ωB97M-V//ωB97X-D3(BJ) run on the gas-phase ion-pair formation e⁻ + SiF3(NH2) → SiF2(NH2)⁺ + F⁻ + e⁻ (remark: not checked against measurements) finished: thermodynamic threshold (T = 0 K) = 11.14 eV
r²SCAN run on Al on Ni's site in amorphous Ni50Ta50, mean over sites (remark: this method missed its lab check; a learned potential made the glass; only 2 sites gave a value; sites were chosen for an easy hop of the host's atom) finished: vacancy-mechanism activation energy referenced to Ni self-diffusion, ΔE_m − E_b with E_b positive for attraction = 0.29 eV
LAK with a full core hole on r2SCAN geometries run on indium gallium oxide (amorphous, 1 In per 1 Ga), mean spectrum of 8 random O atoms, quenched sample no. 2, free of defects, convolved with a 1 eV broadening function, energies calibrated on the observed peak of ZnO (remark: such values missed their lab check; a learned potential made the glass) finished: O K-edge XANES onset energy at σ = 0.25 Mb = 531.95 eV, O K-edge absorption centroid position in the 528–548 eV window = 538.48 eV, E_peak (O K-edge XAS, peak 1 of 2) = 534.7 eV, energy position of oxygen K-edge XANES peak 2 of 2 = 538.0 eV
a mean-field microkinetic model on rev-vdW-DF2 (worse than guessing on published processes) run on thermal ALD of MoSi2 on Si-terminated tetragonal MoSi2(112) from MoH2Cp2, then SiH4, doses: 10 Pa for 2 s then 100 Pa for 10 s, with 5 s purges (remark: this model missed its lab check; growth from the precursor alone may be false; the model has no sink for the precursor's carbon, so any that stays limits growth; saturation is unsure, as dense layers rebuild the surface; no growth of MoSi2; that may be false, as this functional puts deposition too far uphill) finished: net Mo gain per ALD cycle at a substrate temperature of 100 °C = 0.00 atoms/nm², net Si gain per ALD cycle at a substrate temperature of 100 °C = 0.00 atoms/nm²
r2SCAN+rVV10 + harmonic transition-state theory on rescaled rev-vdW-DF2 geometries and vibrations run on inward diffusion of H at the ferromagnetic Co(0001) surface, 2.1 H atoms/nm², from its most stable site on the surface to that up to 2.15 Å deep, no tunneling finished: log₁₀[k(200 °C)/s⁻¹] = 1.2, log₁₀[k(300 °C)/s⁻¹] = 3.3, log₁₀[k(400 °C)/s⁻¹] = 4.7
scalar-relativistic Hartree-Fock run on an isolated pair of neutral Ti and Pd atoms, lowest electronic state found, spin-unrestricted (remark: unlike r2SCAN's) finished: N_α − N_β at R = 0.45 Å = 2, N_α − N_β at R = 0.5 Å = 4, N_α − N_β at R = 0.6 Å = 4
HSE run on HfO2 (Pca21), interstitial H next to interstitial H, charge +1, spin 1/2, about C1 symmetry, nucleus: O with 4 Hf at 2.11 to 2.29 Å, 2.66 Å from the atom with the most spin (remark: this charge is never the stable one; the electron may be partly the host's own) finished: ¹⁷O isotropic hyperfine coupling constant = -18.8 MHz, ¹⁷O anisotropic hfi parameter (A∥ − a)/2 = -8.45 MHz, C_Q(¹⁷O) = 1.06 MHz, electric field gradient asymmetry parameter = 0.81, Voronoi spin population of the atom = 0.072 electrons, s-projected spin magnetization within the atom's PAW sphere = 0.002 electrons
r2SCAN+rVV10 run on wurtzite-phase ZnO, (0001) growth plane, +1% biaxial strain (remark: this method missed its lab check) finished: high-frequency dielectric constant perpendicular to the c axis = 4.41, optical dielectric constant along the c-axis = 4.42
r2SCAN+rVV10 run on non-crystalline SiOₓ of composition x = 1.5 (Si44O66 cell), reaction Si-Si + HF → Si-F + H-Si of one molecule with one Si-Si bond, at one 2.32 Å bond picked as typical, with the attacked Si bonded to 3 O and 1 Si, and the leaving Si to 2 O and 2 Si at angles of 97°, 109° and 130° to the bond, at the transition state (remark: the glass is a bond-switching model; other bonds change too; the highest of 2 saddles; leaves out any barrier to the bond's final parting; a higher saddle may lie on the way) finished: imaginary frequency (rest of the glass fixed) = 534 1/cm, Si···Si separation between the attacked centre and the departing atom = 2.29 Å, Si–F distance (attacked atom to the molecule's F) = 2.88 Å, separation between the incoming molecule's F and the transferred H = 1.43 Å, distance between the leaving-group silicon and the transferring hydrogen = 1.67 Å
r2SCAN-D4//ωB97X-D3(BJ) run on gas-phase ion-pair formation e⁻ + InMeCl2 → InMeCl⁺ + Cl⁻ + e⁻ (remark: not checked against measurements) finished: thermodynamic threshold (T = 0 K) = 7.34 eV
r2SCAN+rVV10 on rev-vdW-DF2 geometries run on Si(111), with one H on each top Si atom, ordered monolayer of the alkene C13H26 (Si-H* + R-CH=CH2 → Si-CH2CH2R*, R = undecyl) (remark: not checked against measurements; a small difference, which magnifies errors) finished: differential reaction energy per molecule from 3.13 to 3.91 molecules/nm² (negative = favorable) = -2.6 eV, differential reaction energy per molecule from 3.91 to 5.21 molecules/nm² (negative = favorable) = -0.2 eV
GGA-PBEsol run on Al2Zn2Ca (I4/mmm, no. 139), relaxed using the r2SCAN functional finished: Fermi velocity averaged over the Fermi surface = 9.27 ×10⁵ m/s
ωB97M-V//ωB97X-D3(BJ) run on gas-phase dissociation TiCl3(NHtBu)⁺ → TiCl2(NHtBu)⁺ (rearranged) + Cl (remark: not checked against measurements; the ion is at best metastable) finished: 0 K dissociation energy = 2.56 eV
ωB97M-V//ωB97X-D3(BJ) run on gas-phase dissociation SnMeI3 → SnMeI2 + I (remark: not checked against measurements) finished: bond dissociation energy (BDE) at 0 K = 2.47 eV
rev-vdW-DF2 run on loss of one H atom from adsorbed CHNH2 to the surface, forming CNH2* and H*, on Al-terminated CuAl2(001) (θ phase) (remark: not checked against measurements) finished: reaction energy at infinite separation of the adsorbed species = 1.31 eV
RPBE on r2SCAN+rVV10 geometries run on polar Pca2_1 ZrO2(001) slab between the C faces of two TaC(111) electrodes shorted together, monodomain film of 8 cation layers, rocksalt TaC electrodes strained to the film lattice, sharp interfaces, P relative to cubic fluorite (remark: not checked against measurements; an electrode reconstructed) finished: through-thickness electric field in the film (positive along P, negative against it) = 0.2 MV/cm